{"formula": "Mg6ZnAl", "sg": "P-6m2, hexagonal", "case": "germanium-on-aluminum substitution (Ge_Al), 1 of 6 replaced", "xc": "PET-OMat-S (machine-learned potential)", "ΔE_sub [eV]": -0.30}
{"formula": "dinickel germanide", "sg": "P-62m, hexagonal", "case": "aluminum-on-germanium substitution (Al_Ge) (site 1 of 2), 1 of 9 replaced", "xc": "LDA", "remark": "doubtful: it includes the strain energy of another functional's geometry", "ΔE_sub [eV]": -0.55}
{"formula": "α-zinc phosphide", "sg": "P4_2/nmc, tetragonal", "case": "ruthenium-on-zinc substitution (Ru_Zn) (site 3 of 3), 1 of 24 replaced", "xc": "PBEsol", "ΔE_sub [eV]": 1.09}
{"formula": "Sr2Pt4CuAl3", "sg": "P-4m2", "case": "Ni substituting for Cu, 1 in 4", "xc": "rev-vdW-DF2", "remark": "doubtful: it includes the strain energy of another functional's geometry", "ΔE_sub [eV]": 0.26}
{"formula": "LaZnIn", "sg": "P6_3mc, hexagonal", "case": "cadmium-on-zinc substitution (Cd_Zn), 1 of 8 replaced", "xc": "r²SCAN+SOC", "ΔE_sub [eV]": -0.02}
{"formula": "Y4CSn2", "sg": "I4/mmm, tetragonal", "case": "antimony-on-tin substitution (Sb_Sn), 1 of 10 replaced", "xc": "r²SCAN+SOC", "ΔE_sub [eV]": -0.59}
{"formula": "VPt3", "sg": "Pm-3m, cubic", "case": "nickel-on-platinum substitution (Ni_Pt), 1 of 24 replaced", "xc": "r2SCAN", "remark": "doubtful", "ΔE_sub [eV]": 0.35}
{"formula": "wurtzite zinc telluride", "sg": "P6_3mc, hexagonal", "case": "tantalum-on-zinc substitution (Ta_Zn), 1 of 18 replaced", "xc": "LDA", "remark": "doubtful: it includes the strain energy of another functional's geometry", "ΔE_sub [eV]": 3.73}
{"formula": "silver aluminium sulfide", "sg": "P3m1, trigonal", "case": "tin-on-sulfur substitution (Sn_S) (4-fold site), 1 of 18 replaced", "xc": "optPBE-vdW", "remark": "doubtful", "ΔE_sub [eV]": 4.00}
{"formula": "delta-AuSn", "case": "lead-on-gold substitution (Pb_Au), 1 of 16 replaced", "xc": "MACE-MPA-0 (machine-learned potential)", "ΔE_sub [eV]": 1.15}
{"formula": "Ni3Bi2Se2", "sg": "I213", "case": "P substituting for Se, 1 in 8", "xc": "HSE06", "remark": "doubtful: it includes the strain energy of another functional's geometry", "ΔE_sub [eV]": 0.58}
{"formula": "rock-salt neptunium nitride", "case": "yttrium-on-neptunium substitution (Y_Np), 1 of 16 replaced", "xc": "MACE-MPA-0 (machine-learned potential)", "ΔE_sub [eV]": -0.93}
{"formula": "NbW7", "sg": "P4/mmm, tetragonal", "case": "chromium-on-niobium substitution (Cr_Nb), 1 of 4 replaced", "xc": "SevenNet-l3i5 (machine-learned potential)", "ΔE_sub [eV]": 0.36}
{"formula": "WGe2", "sg": "I4/mmm", "case": "Re substituting for W, 1 in 9", "xc": "mBEEF", "remark": "doubtful: it includes the strain energy of another functional's geometry", "ΔE_sub [eV]": 0.18}
{"formula": "Ag4Zn2Al", "sg": "Cmmm, orthorhombic", "case": "tin-on-aluminum substitution (Sn_Al), 1 of 4 replaced", "xc": "r2SCAN", "remark": "doubtful", "ΔE_sub [eV]": 0.48}
{"formula": "Ba3FeN3", "sg": "P6_3/m, hexagonal", "case": "oxygen-on-nitrogen substitution (O_N), 1 of 12 replaced", "xc": "PBEsol", "ΔE_sub [eV]": -2.62}